DFT results

low-cristobalite SiO$_{2}$(101) carrying 4.9 single (Q³) SiOH groups per 100 Å², reaction O-Zr(NMe2)3* + N2H4 → O-Zr(NMe2)2(NHNH2)* + HNMe2 (co-reactant's ligand exchange; following O-H* + Zr(NMe2)4 → O-Zr(NMe2)3* + HNMe2; the grafted Zr is bonded to one O and one OH of the surface), periodic cell with a 1.63 nm² cross section; HSE06-D3(BJ)//r2SCAN+rVV10 (remark: not checked against measurements; the starting surface has a lower form); reactant adsorption energy (negative if bound) -0.83 eV; overall reaction energy at the most favourable site found (isolated reactants → isolated products) -0.42 eV